Calculated properties

According to TM, B1 Ga2 P3 (#156) has an electron effective mass of 0.38 m_e.

At the PET-OMat-S (machine-learned potential) level, Fe2 Pt1 Re1 (#12) (remark: not the ground state) shows a transverse speed of sound in a polycrystal of 2.647 km/s and an elastic Debye temperature of 372.6 K.

According to PET-OMat-S (machine-learned potential), Ga2 La1 Sc1 (#225) (remark: without LO-TO splitting) has a highest zone-center phonon of 160 cm-1.

According to PET-OMat-S (machine-learned potential), As2 Pd1 Zr1 (100) (#129) (7.7-Å-thick slab) has a surface energy of 1.1 J/m2.

According to DFT-LDA, a neutral P vacancy (next to 4 B) in Al3 B5 N5 P3 (#1) (32-site supercell) has a net spin moment of the cell of 1 μB and a largest spin moment on one atom of 0.528 μB.

At the r²SCAN level, Al1 Fe6 Ge1 (#187) shows a lattice constant a of 5.170 Å and a lattice constant c of 4.229 Å.

According to r²SCAN, MnPdPt3Zn3 (Pmmm) has a formation energy of -0.6 eV/atom.

At the HSE level, a neutral Ca vacancy in Ca2LaAgF8 (I4/mmm) (24-atom cell, from the pure elements) (remark: doubtful: it includes the strain energy of another functional's geometry) shows a formation energy of 10.8 eV.